Computed values

Within PBEsol ΔSCF on r²SCAN+rVV10 geometries, a Cl atom (in AlCl2; bonded to Al, and to Ti of the surface; one of 2 alike) of the adsorbed product of the step AlCl3 → AlCl2* + Cl* on bare, unpassivated (100) TiN (adsorbed at an areal density of 0.86/nm²) (remark: its lab check passed, but had no case like this; the product may have lower forms) is found to have a binding energy of the Cl 2p3/2 photoemission line (zero at the Fermi level, calibrated using one measured line) of 199.42 eV.

A Cl atom (bonded to Ga) of intact adsorbed GaCl3 on bare Rh(111) surface (adsorbed at an areal density of 1.01/nm²) was studied in RPBE ΔSCF on r²SCAN+rVV10 geometries (remark: its lab check passed, but had no case like this; at best metastable, as a reacted form is lower; a charge-transfer final state, so the main line may lie higher), where its binding energy of the Cl 2p3/2 photoemission line (zero at the Fermi level, calibrated using one measured line) equals 197.98 eV.

A Cl atom (in Cl3Si; bonded to Si) of the adsorbed product of the step SiCl3* → SiCl2* + Cl* (earlier: Si2Cl6 dissociates at its bond to SiCl3; SiCl3 = trichlorosilyl) on bare monoclinic ZrO2(-111) (coverage 0.75 per nm²) was studied in r²SCAN ΔSCF on r²SCAN+rVV10 geometries (remark: its lab check passed, but had no case like this; the product may have lower forms), where its Cl 2p3/2 binding energy (referenced to the vacuum level of the adsorbate-free surface, calibrated to one measured line) equals 203.82 eV.

Within r²SCAN ΔSCF on r²SCAN+rVV10 geometries, a Cl atom (in ClMoO2; bonded to Mo) of the adsorbed product of the step MoO2Cl2 → MoO2Cl* + Cl* on half-monolayer (2×1) phase of O in triply coordinated sites on Mo(110) (adsorbed at an areal density of 0.89/nm²) (remark: its lab check passed, but had no case like this; the product may have lower forms) is found to have a binding energy of the Cl 2p3/2 photoemission line (zero at the Fermi level, calibrated using one measured line) of 198.09 eV.

A Cl atom (in Cl4Ta; bonded to Ta; accepting an H bond from O; one of 4 alike) of the adsorbed product of the step O-H* + TaCl5 → O-TaCl4* + HCl on amorphous Ta₂O₅ with 4.7 OH groups/nm² (adsorbed at an areal density of 0.79/nm²) was studied in PBEsol ΔSCF on r²SCAN+rVV10 geometries (remark: its lab check passed, but had no case like this; one small patch, and a learned potential made the glass; the surface is metastable, as it has a lower form; the product may have lower forms), where its Cl 2p3/2 binding energy (referenced to the vacuum level of the adsorbate-free surface, calibrated to one measured line) equals 203.66 eV.

Within r²SCAN ΔSCF on r²SCAN+rVV10 geometries, a Cl atom (in Cl3Ti; bonded to Ti, and to Co of the surface; one of 3 alike) of the adsorbed product of the step TiCl4 → TiCl3* + Cl* on bare Co(0001) surface (adsorbed at an areal density of 1.19/nm²) (remark: its lab check passed, but had no case like this; the product may have lower forms) is found to have a binding energy of the Cl 2p3/2 photoemission line (zero at the Fermi level, calibrated using one measured line) of 198.72 eV.

A Cl atom (bonded to Al of the surface; accepting 2 H bonds from O) of reacted SiH2Cl2 (split into ClH2Si (on O) and Cl (on Al)) on hydroxylated α-Al₂O₃(11̄02) substrate with 4.1 × 10¹⁴ terminal and 4.1 × 10¹⁴ bridging OH groups per cm² (adsorbed at an areal density of 0.82/nm²) was studied in PBEsol ΔSCF on r²SCAN+rVV10 geometries (remark: its lab check passed, but had no case like this; other products may be lower), where its Cl 2p3/2 binding energy (referenced to the vacuum level of the adsorbate-free surface, calibrated to one measured line) equals 203.90 eV.

Within r²SCAN ΔSCF on r²SCAN+rVV10 geometries, a Cl atom (in Cl3Si; bonded to Si; Cl-Si 2.01 Å; one of 2 alike) of the adsorbed product of the step Si2Cl6 → SiCl3* + SiCl3* (SiCl3 = trichlorosilyl) on pristine rutile TiO₂(110) (adsorbed at an areal density of 0.87/nm²) (remark: its lab check passed, but had no case like this; the product may have lower forms) is found to have a Cl 2p3/2 binding energy (referenced to the vacuum level of the adsorbate-free surface, calibrated to one measured line) of 205.41 eV.

Within PBEsol ΔSCF on r²SCAN+rVV10 geometries, a Cl atom (bonded to 3 Cu of the surface) of the adsorbed product of the step AlCl3 → AlCl2* + Cl* on bare Cu(111) surface (adsorbed at an areal density of 1.14/nm²) (remark: its lab check passed, but had no case like this; the product may have lower forms) is found to have a binding energy of the Cl 2p3/2 photoemission line (zero at the Fermi level, calibrated using one measured line) of 198.38 eV.

Within r²SCAN ΔSCF on r²SCAN+rVV10 geometries, a Cl atom (in Cl4Ta; bonded to Ta; one of 2 alike) of reacted TaCl5 (split into Cl4Ta (on Hf and O) and Cl (on Hf)) on clean monoclinic HfO₂(001) surface (adsorbed at an areal density of 0.95/nm²) (remark: its lab check passed, but had no case like this; the surface is metastable, as it has a lower form; other products may be lower) is found to have a Cl 2p3/2 binding energy (referenced to the vacuum level of the adsorbate-free surface, calibrated to one measured line) of 203.95 eV.

Within PBEsol ΔSCF on r²SCAN+rVV10 geometries, a surface Cl atom (bonded to Al of the adsorbate; 3.0 Å above the adsorbate-free surface's top heavy atom) beside reacted AlMe2(OiPr) (split into C4H10AlClO (with Cl from the slab, with no bond to the surface) and CH3 (on Si)) on fully Cl-covered Si(111) (one terminal Cl per top Si) (adsorbed at an areal density of 0.87/nm²) (remark: its lab check passed, but had no case like this; other products may be lower) is found to have a Cl 2p3/2 binding energy (referenced to the vacuum level of the adsorbate-free surface, calibrated to one measured line) of 204.42 eV.

Within r²SCAN ΔSCF on r²SCAN+rVV10 geometries, a surface Cl atom (bonded to Si of the adsorbate; 2.4 Å above the adsorbate-free surface's top heavy atom) beside reacted trisilylamine (split into ClH8NSi3 (with Cl from the slab, with no bond to the surface) and H (on Ge)) on Si0.5Ge0.5(100)-(2×1), with one Cl on each dimer atom (coverage 0.82 per nm²) (remark: its lab check passed, but had no case like this; one random arrangement of the alloy; other products may be lower) is found to have a Cl 2p3/2 binding energy (referenced to the vacuum level of the adsorbate-free surface, calibrated to one measured line) of 204.99 eV.

A Cl atom (in Cl4Mo; bonded to Mo, and to 2 Ti of the surface) of the adsorbed product of the step MoCl5 → MoCl4* + Cl* on bare Ti(0001) surface (adsorbed at an areal density of 0.84/nm²) was studied in PBEsol ΔSCF on r²SCAN+rVV10 geometries (remark: its lab check passed, but had no case like this; the product may have lower forms), where its binding energy of the Cl 2p3/2 photoemission line (zero at the Fermi level, calibrated using one measured line) equals 199.76 eV.

A Cl atom (in Cl2HSi; bonded to Si, and to Al of the surface) of reacted SiHCl3 (split into Cl2HSi (on Al and N) and Cl (on Al)) on bare, unpassivated (101̄0) AlN (adsorbed at an areal density of 1.08/nm²) was studied in PBEsol ΔSCF on r²SCAN+rVV10 geometries (remark: its lab check passed, but had no case like this; other products may be lower), where its Cl 2p3/2 binding energy (referenced to the vacuum level of the adsorbate-free surface, calibrated to one measured line) equals 205.22 eV.

A Cl atom (bonded to Cl) of intact adsorbed Cl2 on hydroxylated wurtzite ZnO(0001) surface with 5.6 OH per nm² in bridge sites (adsorbed at an areal density of 0.92/nm²) was studied in r²SCAN ΔSCF on r²SCAN+rVV10 geometries (remark: its lab check passed, but had no case like this; the slab has an unscreened polarization field; partly dissociated, with a bond stretched by over 18%; the slab's own field lowers the top's lines by roughly 0.2 eV against the substrate's; at best metastable, as a reacted form is lower; a bond of the surface opens; less sure, as electrons probably drifted into a level that the hole pulls down), where its Cl 2p3/2 binding energy (referenced to the vacuum level of the adsorbate-free surface, calibrated to one measured line) equals 201.84 eV.

A Cl atom (bonded to 2 Y of the surface) of reacted MoO2Cl2 (split into ClMoO2 (on O and Y) and Cl (on Y)) on hydroxylated bixbyite Y2O3(111), with 3.1 bridging OH per nm² (coverage 0.52 per nm²) was studied in HSE06 ΔSCF on r²SCAN+rVV10 geometries (remark: its lab check passed, but had no case like this; other products may be lower), where its Cl 2p3/2 binding energy (referenced to the vacuum level of the adsorbate-free surface, calibrated to one measured line) equals 201.80 eV.